First-principles data

| Crystal | System | Theory | Remark | Result |
|---|---|---|---|---|
| H interstitial in low-density amorphous InGaZnO4 (5.24 g/cm³) | 32 electron-trapping sites sampled, Fermi level at the CBM | HSE06 | a learned potential made the glass | percentage of sites whose stable charge state is -1 3 % |
| SiH2Cl2 on GaN(10-10) where each outermost Ga holds one OH and each outermost N holds one H | coverage 1.01 per nm², reacted: split into SiOH3Cl (with OH from the surface, unbound) and Cl (on Ga), 1 Si-Cl bond opened | ωB97M-V//r2SCAN+rVV10 | not checked against measurements; other products may be lower | reaction energy for chemisorption from the gas, with reaction at the surface (negative = exothermic) -1.51 eV |
| isolated Co adatom on Ta(110) with 25% W in the top layer | - | transition-state theory on r2SCAN+rVV10 | not checked against measurements; functionals disagree on its spin; the added element's arrangement is assumed | k_hop per path along the easiest direction (T = 25 °C) 0.24 s⁻¹; k_hop per path along the easiest direction (T = 100 °C) 100 s⁻¹; k_hop per path along the easiest direction (T = 250 °C) 100000 s⁻¹; k_hop per path along the easiest direction (T = 400 °C) 4.7e+06 s⁻¹ |
| Pd in place of one N atom in the top plane of the TiN(100) surface | Pd relaxes off the site | BEEF-vdW on rescaled rev-vdW-DF2 geometries | the same calculation in rev-vdW-DF2 missed its lab check on pure metals | Pd-for-N substitution energy vs. solid Pd (Pd source) and NH3(g) less 3/2 H2 (N sink) 1.35 eV; segregation energy ΔE_seg referenced to a like site 4.3 Å beneath the surface (negative values favour this site) -4.62 eV |
| NbCl5 adsorbed on Si-terminated NbSi2(10-12) precovered with 9.8 H per nm² | 1.53 nm² cell | rev-vdW-DF2 | this method missed its lab check on clean surfaces; the surface itself rearranges; the layer rearranges into a higher form than its reference, and a lower one may exist; it may split as it lands | ΔΔE_ads vs. clean surface (positive = weaker binding) 1.06 eV |
| gaseous ZnCl(OiPr) | name: chloro(isopropoxo)zinc | G0W0@ωB97X-D3(BJ)//ωB97X-D3(BJ) | not checked against measurements | binding energy of occupied level 14, counted from the highest, with levels of like energy grouped 19.7 eV; binding energy of occupied level 15, counted from the highest, with levels of like energy grouped 22.8 eV; binding energy of occupied level 16, counted from the highest, with levels of like energy grouped 24.6 eV; binding energy of occupied level 17, counted from the highest, with levels of like energy grouped 24.7 eV; binding energy of occupied level 18, counted from the highest, with levels of like energy grouped 30.1 eV |
| hydroxylated (0001) surface of wurtzite ZnO with 5.6 bridging OH groups per nm² | Cl atom (bonded to Si; accepting an H bond from O) of intact adsorbed SiH2Cl2, adsorbed at a surface density of 0.92 × 10¹⁴ per cm² | PBEsol ΔSCF on r2SCAN+rVV10 geometries | its lab check passed, but had no case like this; the slab has an unscreened polarization field; the slab's own field lowers the top's lines by roughly 0.2 eV against the substrate's; at best metastable, as a reacted form is lower; a bond of the surface opens | BE(Cl 2p3/2) relative to E_vac of the surface prior to adsorption (single-line experimental calibration) 201.56 eV |
| a-In-Ga-O (cation ratio In:Ga = 1:5) | O atom (bonded to 1 In and 2 Ga; 3.77 Å from the defect) at an O vacancy (charge +2; the missing O was bonded to 3 Ga; nearest metals Ga at 1.8 Å, Ga at 1.9 Å, Ga at 3.3 Å, Ga at 3.5 Å and Ga at 3.6 Å) | r²SCAN | not checked against measurements; a learned potential made the glass; includes a lasting rearrangement of the glass; without the cell's charged background, about 0.2 eV higher per unit of positive charge; with the core hole its sign may differ | initial-state O 1s core-level binding energy shift relative to the O average in the defect-free film 0.25 eV; initial-state O 1s core-level shift (CLS) from the same atom's binding energy in the pristine structure 0.65 eV |